Calculated properties

Compound, Symmetry, Case, Method, Result, observed
LiBaBi, P-62m, -, HSE06, calculated band-gap energy 1.02 eV, -
hexagonal Cs2F6MnPb, P63/mmc, -, r²SCAN+U, calculated density 5.31 g/cc; E_hull (compound itself excluded from the hull) 13 meV per atom, -
monoclinic CCl2N2S2, P21/m, -, r²SCAN+D4, calculated density 2.12 g/cc; E_hull (compound itself excluded from the hull) 231 meV per atom, -
orthorhombic AlBNb, Cmcm, -, r2SCAN, atomic volume 12.6 Å³ per atom, -
tetragonal BeLaSi, I41md, -, r2SCAN, calculated band-gap energy 0.00 eV, -
hexagonal Ga2KSn2Sr, P63/mmc, -, r2SCAN, shear modulus G 24 GPa; elastic modulus 57 GPa, -
orthorhombic AuRbSe, Cmcm, -, HSEsol, ΔE_f -0.79 eV per atom, -
rhombohedral Pt3S6Si2, R-3m, -, HSE06, calculated E_g^dir 2.83 eV, -
tetragonal Ag2BaP4, I4/mmm, -, HSE06, calculated band-gap energy 0.00 eV, -
MnVO4, I41md, -, r²SCAN+U, magnetic moment 0.67 μB/atom, -
cubic GaMn2Mo, Fm-3m, -, PBEsol, ΔE_f -0.06 eV per atom, -
monoclinic Cl8Mn5, C2/m, -, r²SCAN+U+rVV10, magnetic moment 0.00 μB/atom, -
tetragonal MnO3 (manganese(VI) oxide), P4/mmm, -, r²SCAN+U, calculated density 3.46 g/cc; E_hull (compound itself excluded from the hull) 722 meV per atom; N(E_F) 0.40 per eV per atom, -
rhombohedral MnNi2O6Te, R3, -, r²SCAN+U, atomic volume 10.8 Å³ per atom, -
monoclinic O9ScY5, Cm, -, HSE06, calculated band-gap energy 5.49 eV, -
tetragonal F6NaTlZn2, P4/mmm, -, r²SCAN+rVV10, magnetic moment 0.00 μB/atom, -
monoclinic Cr2NbO8W, C2, -, r2SCAN, calculated band-gap energy 0.25 eV, -
RuOF3, P42/mnm, -, r²SCAN+rVV10, calculated E_g^dir 1.10 eV, -
rhombohedral Ac4Mn3NiO12, R-3, "double counting: following, kelvin: 600", "PBEsol+DMFT at 600 K, paramagnetic", "largest long-time local moment (z component, paramagnetic DMFT) 4.6 Bohr magnetons; maximum root-mean-square z component of the instantaneous local moment in DMFT 4.66 Bohr magnetons", -
hexagonal MnOs, P63/mmc, -, PBE, magnetic moment 0.00 μB/atom, -
orthorhombic AsLaTe, Pnma, -, HSE06, calculated E_g^dir 0.48 eV, -
orthorhombic CsF2O2V, Amm2, -, "PET-MAD, harmonic (on a structure that the potential relaxed and DFT didn't)", "lowest Γ-point optical phonon frequency from a machine-learned potential (negative if imaginary) 80 cm⁻¹; ω_max(Γ) (MLIP, no LO-TO splitting) 901 cm⁻¹; phonon ω_min over cell-doubling q (ML potential, < 0 if imaginary) 18 cm⁻¹; frequency of the most unstable phonon mode with a machine-learned interatomic potential (negative, or 0 if all modes are stable) 0 cm⁻¹; highest phonon wavenumber calculated with a machine-learning force field 1010 cm⁻¹; average phonon frequency from a machine-learning interatomic potential 322 cm⁻¹", -
rhombohedral OPScZn, R-3m, -, r²SCAN+rVV10, magnetic moment 0.00 μB/atom, -
orthorhombic InNa5S4, Pmn21, -, r2SCAN, atomic volume 24.3 Å³ per atom, -
monoclinic Al2Cl7Cs, C2, -, HSE06, calculated E_g^dir 6.91 eV, -
orthorhombic CuPb4Rb3, Pmmn, -, r²SCAN+rVV10, atomic volume 38.9 Å³ per atom, -
monoclinic AlTaO4 (aluminum tantalate), P2/c, -, PBE, calculated density 6.43 g/cc; E_hull (compound itself excluded from the hull) 36 meV per atom; crystal binding energy relative to isolated atoms 6.90 eV per atom, "AlTaO4 (alumotantite, Pbcn): density 7.47 g/cm³"
CsMnFeSe3, C2/m, -, r²SCAN+rVV10, atomic volume 28.4 Å³ per atom, -
monoclinic CrCs2F3O, P21/m, -, r²SCAN+rVV10, ΔE_f -2.81 eV per atom, -
monoclinic HK2O4Ta, Cm, -, r2SCAN, calculated density 4.91 g/cc; E_hull (compound itself excluded from the hull) 12 meV per atom; crystal binding energy relative to isolated atoms 5.28 eV per atom, -
cubic perovskite lead metagermanate, -, -, r2SCAN, calculated density 9.57 g/cc; E_hull (compound itself excluded from the hull) 166 meV per atom; crystal binding energy relative to isolated atoms 4.49 eV per atom, PbGeO3 (phase not stated): density 6.54 g/cm³ (single crystal)
monoclinic Ag2HfS3, C2/c, -, r2SCAN, magnetic moment 0.00 μB/atom, -